First-principles data

| formula | symmetry | system | method | result | measured |
|---|---|---|---|---|---|
| NbSbO₅ | Cc, no. 9 | -0.8% biaxial strain parallel to (001) | TPSS | computed band gap 2.30 eV | - |
| Ti₂CN | R3̄m, no. 166 | - | DFT (PBEsol) | near-Fermi-level density of states (DOS, window half-width ≈ 0.2 eV) 0.320 states/eV per atom; ⟨v_F⟩ 6.131 10⁵ m/s | - |
| zirconium silicate | F4̄3m, no. 216 | - | DFT (PBE) | density 2.136 g cm⁻³; average nearest-neighbor distance ⟨d_NN⟩ 1.688 Å; lattice parameter a 8.291 Å; mean Zr-site bond distance (CN = 4) 1.955 Å | ZrSiO4 (zircon, I41/amd): density 4.669 g/cm³ (X-ray density) |
| Cr₃MnSe₄ | P2/m, no. 10 | - | hybrid DFT (HSE06) | computed band gap 0.00 eV | - |